According to r2SCAN, Co on Hf's site in monoclinic HfO2 (P21/c) (net spin 2 μB at charge +1 and 3 μB at charge 0, in a metastable form at charge 0) (remark: the same atoms are lower as another defect; the spin is unsure; a lower electronic state was found; from an extrapolated curve; such values missed their lab check) has a Franck–Condon relaxation energy in charge state +1 after a vertical transition from charge state 0 of 0.86 eV and a Huang–Rhys factor on the q = +1 potential energy surface, starting from the q = 0 structure of 23.
According to HISS, interstitial Ir in beta-Si3N4 (P63/m) (net spin 0 μB at charge -1 and 1 μB at charge -2) (remark: one charge is never the lowest (negative U); such values missed their lab check) has a Franck–Condon relaxation energy in charge state -1 after a vertical transition from charge state -2 of 1.63 eV, a Huang–Rhys factor on the q = -1 potential energy surface, starting from the q = -2 structure of 78, an effective phonon energy at charge -1, -1/-2 configuration coordinate of 19 meV, an effective phonon energy at charge -2, -1/-2 configuration coordinate of 19 meV and a luminescence band width at 0 K for capture of a hole by the defect with charge -2 of 0.44 eV.